Simulation summary

r²SCAN+rVV10 gives TaWIrCo5 (Amm2) a calculated bandgap energy of 0.00 eV. Measurements on TeO2 (P41212) find an optical gap of 3.5 eV. GAM predicts that TeO2 (P42/mbc) has a calculated bandgap energy of 3.60 eV. GGA-PBEsol predicts that Ga<sub>2</sub>In<sub>2</sub>P<sub>3</sub>Sb (Cm) has a calculated bandgap energy of 0.00 eV. DFT-LDA predicts that Mo<sub>5</sub>Nb<sub>4</sub>Ta (P4/mmm) has a calculated bandgap energy of 0.00 eV. optB88-vdW gives rock-salt TiC (Fm-3m) (+1% uniaxial strain along [110], other dimensions held) a calculated bandgap energy of 0.00 eV. HSE06+D3(BJ) gives GaAl4B3N8 (P3m1) a calculated bandgap energy of 2.06 eV. M08-HX predicts that GeSc4Se7 (P-3m1) (+2.25% uniaxial strain along [11-20]) has a calculated bandgap energy of 3.65 eV. M11 predicts that PtSrO<sub>3</sub> (P6<sub>3</sub>/mmc) has a calculated bandgap energy of 8.66 eV. HSE06 hybrid DFT gives Bi<sub>2</sub>Si<sub>3</sub>O<sub>9</sub> (P6<sub>3</sub>/m) ((10-10) in-plane biaxial strain of -0.75%) a calculated bandgap energy of 5.02 eV. HSE06 hybrid DFT gives Al<sub>5</sub>N<sub>3</sub>As<sub>2</sub> (I4/mmm) a calculated bandgap energy of 0.00 eV. GGA-PBEsol predicts that FeLaO<sub>3</sub> (Imma) ((001) in-plane biaxial strain of -0.8%) has a calculated bandgap energy of 0.00 eV. GW (G0W0@r²SCAN) gives K2ZrTiO6 (Cm) (-0.8% uniaxial strain along [100]) a calculated bandgap energy of 4.39 eV. HSE06 hybrid DFT gives InCd<sub>2</sub>LiSe<sub>4</sub> (I-42m) a calculated bandgap energy of 2.10 eV. GGA-PBEsol gives Ni<sub>6</sub>TiP (P4/mmm) a calculated bandgap energy of 0.00 eV. DFT-LDA gives SnPb<sub>2</sub>STe<sub>2</sub> (I4/mmm) (remark: doubtful: the gap is so narrow that the bands may be crossed or inverted) a calculated bandgap energy of 0.13 eV. MN15-L predicts that In<sub>2</sub>Sc<sub>2</sub>Al<sub>3</sub>N<sub>7</sub> (I4/mmm) ((001) in-plane biaxial strain of +1.5%) has a calculated bandgap energy of 1.25 eV. HSE06 hybrid DFT gives Ta3W3Mo2 (Immm) (+2.4% uniaxial strain along [001]) a calculated bandgap energy of 0.00 eV. GGA-PBEsol gives SnZnAg<sub>2</sub>STe<sub>3</sub> (Cm) ((001) in-plane biaxial strain of +2%) a calculated bandgap energy of 0.00 eV. r2SCAN meta-GGA gives Mn<sub>4</sub>LaCaAs<sub>4</sub> (P4/mmm) a calculated bandgap energy of 0.00 eV. HSE06 hybrid DFT gives In<sub>4</sub>Cu<sub>9</sub> (P-43m) (P = 7.5 GPa) a calculated bandgap energy of 0.00 eV. r2SCAN meta-GGA gives HfWTi3C5 (R3m) (at 6 GPa) a calculated bandgap energy of 0.00 eV. evGW0@r²SCAN gives VTlF<sub>8</sub> (Amm2) a calculated bandgap energy of 4.62 eV. WC gives CrTe<sub>2</sub>F (R-3m) a calculated bandgap energy of 0.00 eV. HSE06 hybrid DFT gives Sn<sub>3</sub>Hg<sub>3</sub>Se<sub>4</sub>Te<sub>2</sub> (C2/m) a calculated bandgap energy of 0.00 eV.